DFT results

MgNiCuZn (F-43m, #216) (at 10 GPa) was studied in HSE06 hybrid DFT, where its volume equals 12 Å³ per atom.

Within GFN1-xTB (tight binding), PbSi7 (Cm, #8) is found to have a volume of 24 Å³ per atom.